Crystal  Symmetry  Theory  Volume [Å³/atom]
U(C2O4)2·2H2O  C2/c  r2SCAN+rVV10  10.6
MgIr6Ga5  Cmmm  DFT (r2SCAN)  13.9